First-principles data

[GGA-PBEsol] GeN4SiSn [Cc, No. 9], neutral point defect V_N (site 2 of 4), 28-atom supercell, referenced to the pure elements: defect formation energy = 2.01 eV
[HSE] In2SeS [R3m]: theoretical band gap = 1.40 eV
[GGA-PBEsol] ordered Sc0.6In0.4N(100) slab [C2/m, No. 12], thickness t = 18.4 Å: work function = 5.12 eV
[PBE+D4] Br4Cd3F2(100) slab [I4/mmm, No. 139], thickness t = 16.2 Å: theoretical smallest direct gap = 1.802 eV
[LDA] NiSi (nickel monosilicide) [Pmmn, No. 59], point defect Zn_Ni, 6.25% Zn-doped, under +0.75% (001) epitaxial strain: density of states within about 0.4 eV of the Fermi level = 0.355 states/eV per atom
[GGA-PBE] Ni2Pt3Zn [C2/m, No. 12]: density of states within about 0.4 eV of the Fermi level = 1.148 states/eV per atom, spin polarisation near the Fermi level = -37.09 %, largest spin moment on one atom = 0.624 μB, energy of mixing from PtZn and PtNi in the P4/mmm structure = 14.48 meV/atom
[LDA] InO3Sc(100) slab [C2/m, No. 12], thickness t = 17.3 Å: ionization energy = 7.10 eV
[GGA-PBE] Al2GaN8Nb3 [Pm, No. 6]: mean distance from Ga to its 4 nearest neighbours = 1.970 Å, mean distance from Al to its 4 nearest neighbours = 1.902 Å
[GGA-PBEsol] Rh3Te4(110) slab [C2/m, No. 12], thickness t = 7.6 Å: mean distance to the nearest neighbour = 2.543 Å, distance between the film's outermost nuclei = 5.907 Å, shortest distance between two atoms = 2.469 Å
[PET-OMat-S (machine-learned potential)] HfTiSi4 [F222]: lowest optical phonon at the zone centre (negative if imaginary) = 152.4 cm⁻¹
[PET-OMat-S (machine-learned potential)] IrO2 [P42/mnm], Ga substituting for Ir, 1 in 8: substitution energy = -2.46 eV
[GGA-PBE] NbO5Ta [Pmm2, No. 25]: lattice constant a = 3.856 Å, lattice constant b = 13.06 Å, lattice constant c = 3.952 Å
[MS2] alpha-cristobalite silica(100) slab, thickness t = 4.9 Å: theoretical band gap = 6.29 eV; vs expt.: bulk SiO2 (hexagonal, P3121): band gap 8.9 eV (direct)
[GGA-PBEsol] NbO4W [P2_1/c, No. 14]: density of states within about 0.4 eV of the Fermi level = 0.932 states/eV per atom
[GGA-PBE] Ca2OsH6 [Fm-3m], (111) surface, 8.3 Å film: theoretical smallest direct gap = 2.647 eV
[GGA-PBE] In4Al3GaO12 [R3]: density = 6.177 g/cm³, mean distance to the nearest neighbour = 1.963 Å, lattice constant a = 5.228 Å, lattice constant c = 27.32 Å, mean distance from Al to its 6 nearest neighbours = 1.967 Å, mean distance from Ga to its 6 nearest neighbours = 2.034 Å